Calculated properties

| formula | system | functional | remark | result |
|---|---|---|---|---|
| reaction MoCp2Cl2* → Mo(cyclo[CCHCHCHCH])CpCl2* + H* on Mo(110) precovered with 9.1 CO per nm² | periodic surface cell of 1.75 square nanometres | RPBE//rev-vdW-DF2 | an adsorbed state may be short-lived; the reactant is unbound in this method, so this means little | energy barrier for the surface reaction from the adsorbed initial state 1.71 eV |
| alpha-Al2O3 | fluorine-for-oxygen substitution complexed with an oxygen-site vacancy (FO–VO), spin state with total moment 0 μB for defect charge +1 and 1 μB for defect charge 0, metastable form of the defect at charge +1 | DFT-r2SCAN | such values missed their lab check | energy released on relaxing charge state +1 from the equilibrium geometry of charge state 0 to its own 1.68 eV; Huang–Rhys factor for lattice relaxation after the charge-state change 0 → +1, evaluated in charge state +1 38; effective harmonic phonon energy of the q = +1 potential energy curve in the +1/0 configuration coordinate diagram 37 meV; effective harmonic phonon energy of the q = 0 potential energy curve in the +1/0 configuration coordinate diagram 42 meV; PL FWHM (0 K, hole capture, initial charge 0) 0.69 eV |
| reaction Ir(cod)(Cp)* → Ir(cyclo[CCHCHCHCH])(cod)* + H* on Ir(111) precovered with 1.2 (Cp) per nm² | 1.61 nm² cell, cod: 1,5-cyclooctadiene | harmonic transition-state theory on RPBE//rev-vdW-DF2 | any barrier to entering the layer is left out; may be too fast, as any rise to the separated fragments isn't counted | log10(reaction probability per collision from the gas) at 300 °C, site blocking by the layer ignored -14.1 |
| the gas-phase dissociative ionization e⁻ + ZrCp(OH)2 → ZrCp(OH) + OH⁺ + 2 e⁻ | - | CCSD(T)//ωB97X-D3(BJ) | not checked against measurements | 0 K thermochemical limit for the reaction 18.43 eV |